DFT results

formula & symmetry & functional & result \\
\hline
YAgSe$_2$ & P2$_1$2$_1$2$_1$, orthorhombic & DFT-r2SCAN & C11 79.1 GPa; C12 38.2 GPa; C13 44.4 GPa; C22 81.7 GPa; C23 47.2 GPa; C33 98.5 GPa \\
MgPtO$_3$ & R3c, rhombohedral & DFT-r2SCAN & C11 319 GPa; C12 142 GPa; C13 157 GPa; C33 268 GPa; C44 134 GPa; C14 -26.5 GPa \\
ordered AuInSe$_{1.5}$S$_{0.5}$ & C2, monoclinic & r2SCAN+rVV10 and r2SCAN & C11 37.4 GPa; C12 29.1 GPa; C13 16.3 GPa; C22 51.5 GPa; C23 27.0 GPa; C33 57.7 GPa \\
ZnGa$_4$As$_4$S & R3m, rhombohedral & DFT-r2SCAN & C11 142 GPa; C12 42.5 GPa; C13 33.9 GPa; C33 150 GPa; C44 39.2 GPa; C14 -12.5 GPa \\
BaGeTeO$_6$ & P$\bar{6}$c2, hexagonal & DFT-r2SCAN & C11 226 GPa; C12 109 GPa; C13 52.9 GPa; C33 131 GPa; C44 34.0 GPa \\
LaBiAl$_2$O$_6$ & Imm2, orthorhombic & DFT-r2SCAN & C44 150 GPa; C55 62.6 GPa; C66 146 GPa \\
Ca$_4$ZnO$_5$ & I4, tetragonal & DFT-r2SCAN & C16 12.9 GPa \\
AgSO3F & P21 & DFT-r2SCAN & C44 5.2 GPa; C55 5.8 GPa; C66 11.7 GPa; C15 -1.1 GPa; C25 -2.3 GPa; C35 -1.1 GPa \\
BaCuFeF$_7$ & Cc, monoclinic & r2SCAN+U and HSE06 & C46 2.5 GPa \\
Ta$_9$VO$_{25}$ & I$\bar{4}$, tetragonal & DFT-r2SCAN & C11 317 GPa; C12 96.0 GPa; C13 122 GPa; C33 381 GPa; C44 55.6 GPa; C66 135 GPa \\
Cs$_2$LiAsO$_4$ & Cmc2$_1$, orthorhombic & DFT-r2SCAN & C44 6.8 GPa; C55 9.6 GPa; C66 11.8 GPa \\
ordered Mg$_{0.75}$Zn$_{0.25}$S & P$\bar{4}$3m, cubic & DFT-r2SCAN & C11 81.9 GPa; C12 55.3 GPa; C44 34.5 GPa \\
ordered Cd$_{0.2}$Zn$_{0.8}$O & I$\bar{4}$m2, tetragonal & DFT-r2SCAN & C11 204 GPa; C12 85.4 GPa; C13 130 GPa; C33 167 GPa; C44 45.6 GPa; C66 16.8 GPa \\
Ag$_2$CdSiS$_4$ & Pmn2$_1$, orthorhombic & DFT-r2SCAN & C11 78.4 GPa; C12 49.4 GPa; C13 41.7 GPa; C22 83.0 GPa; C23 53.0 GPa; C33 104 GPa \\
Ag$_4$CdGe$_2$S$_7$ & Cc, monoclinic & DFT-r2SCAN & C46 0.6 GPa \\
Ba$_4$Mn$_3$O$_7$(BO$_3$) & Amm2, orthorhombic & r2SCAN+U and HSE06 & C44 52.6 GPa; C55 64.1 GPa; C66 66.3 GPa \\
BaSiP$_2$ & I$\bar{4}$2d, tetragonal & r2SCAN+rVV10 and r2SCAN & C11 131 GPa; C12 57.3 GPa; C13 35.5 GPa; C33 66.0 GPa; C44 31.1 GPa; C66 38.6 GPa \\
MnSc$_2$Se$_2$S$_2$ & Cm, monoclinic & r2SCAN and PBEsol+U & C11 93.1 GPa; C12 27.7 GPa; C13 46.1 GPa; C22 126 GPa; C23 40.3 GPa; C33 108 GPa \\
Y2ScInS6 & R3 & DFT-r2SCAN & C15 3.2 GPa \\
Ag$_2$CdSnSe$_2$S$_2$ & Fmm2, orthorhombic & r2SCAN+rVV10 and r2SCAN & C44 12.5 GPa; C55 18.3 GPa; C66 6.0 GPa \\
Bi$_2$FeAlO$_6$ & R3, rhombohedral & r2SCAN+U and HSE06 & C15 -6.2 GPa \\
Sr$_2$ZnSnO$_5$ & Cmc2$_1$, orthorhombic & DFT-r2SCAN & C44 61.7 GPa; C55 43.4 GPa; C66 59.9 GPa \\
SnI$_2$O$_6$F$_2$ & P2$_1$, monoclinic & r2SCAN+rVV10 and r2SCAN & C46 1.5 GPa \\
Mg$_2$AlSbO$_6$ & R3, rhombohedral & DFT-r2SCAN & C11 361 GPa; C12 127 GPa; C13 109 GPa; C33 338 GPa; C44 114 GPa; C14 10.6 GPa \\